Simulation summary

When Rh on the Ta site in lanthanum tantalate (space group #36) (25% Rh) is calculated with mTASK, the net spin magnetic moment per cell is 2 Bohr magnetons and the largest local magnetic moment (spin contribution) is 1.125 Bohr magnetons.